First-principles data

DFT-r2SCAN predicts that WP [I41md] has a lowest zone-center optical phonon frequency (negative if imaginary) of 114.7 cm-1.
TPSS gives an ultrathin sheet of InS (+1.5% in-plane uniaxial strain perpendicular to the shortest lattice vector) a conduction band minimum below the vacuum level of 4.35 eV.
DFT-PBEsol gives ZrN [P63/mmc] (uniaxial [1-100] strain of -2%) (remark: doubtful) a mean magnitude of the group velocity on the Fermi surface of 4.675 10⁵ m/s.
PET-MAD-S 1.6 (machine-learned potential) gives LiC [Immm] (+1.5% uniaxial strain along [001]) a strain energy of 0.624 meV/atom and a stress along the uniaxial loading direction (positive for tension) of 1.174 GPa.
PBE+D3(BJ) predicts that CdZn3S2Te2 [Amm2] (Ima2 order) has an enthalpy of formation of -0.56 eV per atom.
DFT-r2SCAN predicts that ordered Ta0.5Nb0.5TiO4 [Pmmm] has a lattice parameter a of 3.017 Å, a lattice parameter b of 6.616 Å, a c-axis lattice parameter of 6.743 Å, a ρ of 6.139 g/cm^3 and a mean nearest-neighbour distance of 1.996 Å.
DFT-PBEsol gives Cu2CdSnO4 [P-3m1] ((10-10) biaxial strain, ε∥ = +1%, ε⊥ = 0) (remark: doubtful) a N(E) within ~0.2 eV of EF of 0.437 states/eV per atom.
DFT-PBEsol predicts that TiWAl [Fmm2] (uniaxial [010] strain of -1.6%) has a maximum first-shell Ti–neighbour separation r_max of 3.280 Å and an average transverse strain of 0.432 %.
GLLB-SC predicts that ordered Mg2Ge0.5Si0.5O4 [P3m1] (uniaxial [0001] strain of -1.6%) (remark: doubtful: the differences between the cells may be largely numerical noise or rounding) has an electron effective mass of 0.51 m_0.
DFT-HSE06 predicts that an ultrathin sheet of MoSSe (remark: doubtful) has a conduction band minimum below the vacuum level of 4.10 eV.
DFT (LDA) gives TiNb3C2N2 [P3m1] (+1% biaxial strain in the (0001) plane) a calculated band-gap energy of 0.00 eV.
PBE+D3(BJ) predicts that AlB5N6 [R32] ((0001) plane strained biaxially by -2%) (remark: doubtful) has an electron effective mass of 1.04 m_0.